DFT results

Calculations on an O vacancy in a stack of amorphous ZrO2 between TiN(001) electrodes (2.3 Å from the electrode's outer plane at interface 2, at a site bonded to 1 Ti + 3 Zr, 8.6×10¹³ per cm²) with PBEsol (remark: one site in one model; the defect moves or rebonds away from this site; another form of the defect shifts it differently; includes a wider rearrangement of the stack; the oxide holds a little charge at the Fermi level; only its sign was checked against measurements) yield a shift of the electron barrier (positive if the effective work function rises) of -0.26 eV.
Calculations on C_N in a stack of (010)-oriented m-HfO2 between (001)-oriented TiN electrodes with an O excess of 3.7 nm⁻² (electrode plane in contact with the oxide, interface 1, first shell of 5 Ti, defect coverage 9.4×10¹³ cm⁻²) with LAK (remark: one site in one model; only its sign was checked against measurements) yield a shift of the electron barrier (positive if the effective work function rises) of 0.00 eV.
Calculations on interstitial O in a stack of amorphous HfO2 between TaN(001) electrodes with 4.8 more O per nm² (1.9 Å from the electrode's outer plane at interface 2, 8.0×10¹³ per cm²) with PBEsol (remark: one site in one model; includes a wider rearrangement of the stack; only its sign was checked against measurements) yield a shift of the electron barrier (positive if the effective work function rises) of 0.14 eV.
With r²SCAN, we obtain for the oxygen vacancy in an orthorhombic Hf0.5Zr0.5O2 capacitor with TiN(111) electrodes and 5.6 additional oxygen atoms per nm² (in orthorhombic Hf0.5Zr0.5O2, 4.1 Å from the outermost electrode plane at interface 1, site coordinated by 2 Hf and 2 Zr, 6.3×10¹³ cm⁻²) (remark: one site in one model; another form of the defect shifts it differently; the oxide holds a little charge at the Fermi level; only its sign was checked against measurements) a shift of the electron barrier (positive if the effective work function rises) of 0.20 eV.